Q: What does LAK on r²SCAN geometries give for an In atom (bonded to 5 O; 2.76 Å from the defect) at interstitial H (charge -1; as a hydroxyl; nearest metals Zn at 2.3 Å, Ga at 2.3 Å, In at 2.6 Å, In at 2.8 Å and In at 2.8 Å) in amorphous InGaZnO4 of low density (4.75 g/cm³) (remark: such values missed their lab check, which had only other elements; a learned potential made the glass; it may ionize in a larger cell; metals trap two of the electrons, and in HSE06 such forms are almost never as stable as charge +1; includes a lasting rearrangement of the glass)?
A: The indium-115 quadrupolar coupling C_Q is 221 MHz.